Calculated properties

Task: estimate the r²SCAN+rVV10 result for Ho-doped m-Hf$_{0.5}$Zr$_{0.5}$O$_{2}$ (P21/c), 18.8 cat% Ho, with 4.69% compensating O vacancies (unstressed, disorder represented by a single Hf$_{13}$Zr$_{13}$Ho$_{6}$O$_{61}$ quasirandom cell).
Answer: effective coordination number of Ho 6.6, mean Ho bond length 2.278 Å, effective coordination number of Hf 6.6, mean Hf bond length 2.126 Å, effective coordination number of Zr 6.2 and mean Zr bond length 2.122 Å